r2SCAN run on GaAs (gallium arsenide) in F-43m, O_As substitutional defect at a 90° Shockley partial with As core, Burgers vector 1/6⟨112⟩, line along ⟨110⟩, glide plane (111), core structure: glide set, with the double-period reconstruction, one defect per 16.0 Å of line (remark: not checked against measurements) finished: +1/-1 charge-state transition energy in the bulk crystal, away from the dislocation, referenced to the bulk valence band edge = 0.71 eV
HSE06 on r²SCAN geometries run on SiC in P63mc, Si vacancy at the threading edge (a-type) dislocation, 4H polytype, Burgers vector 1/3⟨11-20⟩, line along [0001], glide plane (1-100), lowest core structure found, one defect per 10.1 Å of line (remark: not checked against measurements; a neighbour fills the vacancy at the core or in the bulk) finished: -2/-3 charge-state transition energy in the bulk crystal, away from the dislocation, referenced to the bulk valence band edge = 2.72 eV
r2SCAN run on Si (silicon) in Fd-3m, V_Si at the Lomer dislocation core, Burgers vector 1/2⟨110⟩, line along ⟨110⟩, glide plane (001), core structure: 5/7 ring, one defect per 15.4 Å of line (remark: not checked against measurements; the crystal between the cell's cores is strongly sheared) finished: +1/0 charge-state transition energy in the bulk crystal, away from the dislocation, referenced to the bulk valence band edge = 0.03 eV, 0/-1 charge-state transition energy in the bulk crystal, away from the dislocation, referenced to the bulk valence band edge = 0.56 eV, -1/-2 charge-state transition energy in the bulk crystal, away from the dislocation, referenced to the bulk valence band edge = 0.70 eV